O vacancy near the interface of SiO2 on Si3N4 (model 2), site in the amorphous SiO₂ film, 4.2 Å off interface 1, CN = 2 (Si)
functional: TASK
remark: one site in one model; one charge is only metastable; the same calculation in HSE06 missed its lab check
E_t − E_v (+2/0), a-Si₃N₄: -1.19 eV
E_t − E_v (+1/0), a-Si₃N₄: -2.98 eV